[r2SCAN] MgAgAs-type AuSnTm: CBM effective mass = 0.38 m_e
[r2SCAN+rVV10] Y6Te5Se [C2/m]: L* = 62, CIE 1976 a* coordinate = 11, b* value = 27, chroma (C*_ab) = 29
[r2SCAN+rVV10] MgInNpCl6 [P-31c]: neptunium site moment = 3.68 μB
[r2SCAN+rVV10 shifted to the HSE06 gap] CdHIS [Pmn2_1]: computed absorption onset relative to the band gap = 0.34 eV, direct absorption onset at α = 10 μm⁻¹ = 3.61 eV, linear absorption coefficient (direct transitions, 589 nm) = 0.00 per μm, ideal solar cell efficiency for a 0.5 μm thick absorber with direct absorption only = 8.5 %
[r2SCAN] ordered Y3Mg0.5Zn0.5 [I4/mmm]: volume per atom = 29.3 Å³ per atom
[r2SCAN shifted to the HSE06 gap] O7P2Si [P6_3/m]: n(E ⊥ c) at 589 nm = 1.59, index of refraction for c-polarized light (589 nm) = 1.57
[r2SCAN] Zr2Ni2Si [C2/c]: volume-specific absorption cross-section σ_abs/V of a small sphere in H₂O (400–700 nm) = 17 μm²/μm³, volume-specific absorption cross-section σ_abs/V of a small sphere in H₂O (700–1350 nm) = 4.9 μm²/μm³
[r2SCAN] MnN2Sr2 [C2/m]: d_NN(Mn–N) = 1.81 Å, d_NN(Sr–N) = 2.48 Å
[r2SCAN+rVV10] C2H5Cl3O [Pca2_1]: hole effective mass along the c axis = 17 m_e, hole mass along the b-axis = 41 m_e
[r2SCAN+rVV10] C7H9NO [P21/c]: CBM effective mass = 2.80 m_e
[r2SCAN] Rh2Te3 [R-3c]: d_NN(Rh–Te) = 2.63 Å
[r2SCAN] NaAgV2O4F4 [P2/c]: K/G = 2.57, longitudinal speed of sound = 4.70 km/s, transverse wave speed c_T = 2.38 km/s, average elastic wave velocity v_m = 2.67 km/s, T_Debye = 344 K, amorphous limit of the lattice thermal conductivity = 0.99 W m-1 K-1